First-principles data

## NaIBr3 (P-1), (100) surface, 11.1 Å film
r2SCAN meta-GGA results
remark: doubtful: it includes the strain energy of another functional's geometry
γ_surf: 0.13 J/m²